Simulation summary

Hf4ZrS5Se5 (P3m1) by MS-PBEl => electron effective mass 0.63 mₑ
Hg3MgS4 (P3m1) by EV93 => electron effective mass 0.10 mₑ
SrKSb (P4/nmm) by DFT (r2SCAN) => electron effective mass 0.26 mₑ
TlCaSbBr2Cl4 (C2) by DFT (LDA) (remark: doubtful) => electron effective mass 1.24 mₑ